{"formula": "the gas-phase ligand exchange NbH2Cl3 + SiH4 → NbH3Cl2 + SiH3Cl", "xc": "ωB97M-V//ωB97X-D3(BJ)", "remark": "not checked against measurements", "ΔH_rxn at 298 K [kJ mol⁻¹]": 36.4, "reaction Gibbs energy Δ_rG at 100 °C and 1 bar [kJ mol⁻¹]": 33.6, "reaction Gibbs energy Δ_rG at 200 °C and 1 bar [kJ mol⁻¹]": 32.4, "reaction Gibbs energy Δ_rG at 300 °C and 1 bar [kJ mol⁻¹]": 31.2, "reaction Gibbs energy Δ_rG at 400 °C and 1 bar [kJ mol⁻¹]": 29.9}
{"formula": "TiAlN2", "sg": "I41/amd", "case": "S interstitial, non-ground-state site, S occupying an N site and displacing that N, CN 3 Al / 3 Ti / 3 N, host N off lattice sites, d = 0.07 Å to nearest ideal N site", "xc": "r2SCAN", "shortest sulfur-aluminum distance [Å]": 2.23, "shortest sulfur-titanium distance [Å]": 2.26, "shortest sulfur-nitrogen distance [Å]": 2.79}